Simulation summary

When NaZnInCl₄ (space group P2₁/m) is calculated with HSE06, the calculated least direct gap is 4.66 eV and the calculated band gap with spin-orbit coupling is 4.37 eV.
We ran r2SCAN+rVV10 on Sb₄S₅Cl₂ (space group Pnma) and found that its hole mass (along c) is 0.77 m_e, its hole mass (along a) is 1.3 m_e and its hole mass (along b) is 2.7 m_e.
When MnCoPtGa (space group F-43m) is calculated with r2SCAN, the permittivity at 633 nm (ε1) is 11 and the permittivity at 633 nm (ε2) is 11.
We ran r2SCAN+rVV10 on In₂SnSe₄ (space group C2/m) and found that its mean Bader basin volume (In) is 17.1 Å³, its mean Bader basin volume (Sn) is 23.5 Å³ and its mean Bader basin volume (Se) is 32.6 Å³.
We ran r2SCAN on Ni₁₂SiAs₃ (space group P4/mmm) and found that its states at the Fermi level per eV per atom of its element (Ni 3d) is 0.79, its states at the Fermi level per eV per atom of its element (Si 3p) is 0.19, its states at the Fermi level per eV per atom of its element (As 4s) is 0.039 and its states at the Fermi level per eV per atom of its element (As 4p) is 0.54.
We ran r2SCAN+rVV10 on C₂₂H₄₀N₁₀O₈ (space group P-1) and found that its nearest neighbours (H–O) is 0.97 Å, its nearest neighbours (H–N) is 1.01 Å, its nearest neighbours (C–H) is 1.08 Å, its nearest neighbours (C–O) is 1.26 Å, its nearest neighbours (C–N) is 1.33 Å and its nearest neighbours (C–C) is 1.39 Å.
When ZnRuO₄ (space group P2/c) is calculated with GW (G0W0 from HSE06), the calculated least direct gap is 1.14 eV, the quasiparticle weight at valence top is 0.71 and the quasiparticle weight at conduction bottom is 0.71.
When Li₂CdCl₄ (space group Imma) is calculated with r2SCAN, the electrons per atom (filled shells, Cd 4d) is 10, the band centre from the valence band top (filled shells, Cd 4d) is -6.43 eV, the electrons per atom (filled shells, Cl 3p) is 5.7 and the band centre from the valence band top (filled shells, Cl 3p) is -1.36 eV.